| formula | space group | system | theory | substitution energy [eV] |
|---|---|---|---|---|
| Ba2Cu6P3 | P-62m | substitutional calcium on the barium site, 1 out of 6 | r2SCAN meta-GGA | 0.60 |
| K2LiScCl6 | I4/m | Tl substituting for K, 1 in 10 | HSE06 hybrid DFT | 2.05 |